An Al atom (bonded to 3 O at 1.72 to 1.77 Å and 1 N at 1.87 Å; bonded to the added N; 0.5 Å into the amorphous Al2O3 from the interface) at an O vacancy with added N (charge +1; 0.1 Å into the amorphous InGaZnO4 from the interface) in a stack of amorphous InGaZnO₄ with an amorphous Al₂O₃ overlayer was studied in r²SCAN ΔSCF on HSE06 geometries (remark: atoms' shifts narrowly missed their lab check; one small model of the interface; includes a wider rearrangement of the stack; the frozen core made Al's shifts 12% off in test molecules), where its core-level Al 2p binding-energy shift (relative to the same atom without the defect) equals 0.57 eV.